Q: What does rev-vdW-DF2 give for CoCp(CO)2 adsorbed on bare W(110) (coverage 0.88 per nm², intact) (remark: at best metastable, as a reacted form is lower in r2SCAN+rVV10)?
A: The shortest interfacial C-W bond, adsorbate C to substrate W is 2.10 Å.